Computed values

Calculations on BaTaVO6 [P3] with r2SCAN yield a shortest V–O bond length of 1.76 Å, a shortest Ta–O bond length of 1.89 Å and a shortest Ba–O bond length of 2.67 Å.